Calculated properties

1. film of cubic titanium nitride (100) on tetragonal BaHfN2 (001): r2SCAN+rVV10 shortest distance across the interface 2.05 angstrom, interface dipole potential step ΔV 2.74 eV
2. film of cubic silver (110) on cubic copper niobium selenide (110), lattice match 2: r2SCAN+rVV10 shortest distance across the interface 2.59 angstrom, interface dipole potential step ΔV 0.202 eV
3. Fm-3m Cu(111) on P41212 TeO2(100): r2SCAN+rVV10 shortest distance across the interface 2.07 angstrom, interface dipole potential step ΔV 1.00 eV
4. film of tetragonal tantalum dioxide (100) on orthorhombic RuGa2 (010): r2SCAN+rVV10 shortest distance across the interface 2.04 angstrom, interface dipole potential step ΔV 0.261 eV
5. film of orthorhombic SrSn (010) on tetragonal cadmium silicon arsenide (110): r2SCAN+rVV10 shortest distance across the interface 2.93 angstrom, interface dipole potential step ΔV -2.83 eV
6. film of cubic TmAu (110) on cubic copper(I) iodide (110): r2SCAN+rVV10 shortest distance across the interface 2.51 angstrom, interface dipole potential step ΔV -0.607 eV
7. film of cubic yttrium monoselenide (100) on orthorhombic bismuth sulfide (100): r2SCAN+rVV10 shortest distance across the interface 2.57 angstrom, interface dipole potential step ΔV -1.49 eV
8. film of cubic TbHg (100) on rhombohedral AgScO2 (01-12): r2SCAN+rVV10 shortest distance across the interface 2.13 angstrom, interface dipole potential step ΔV -0.395 eV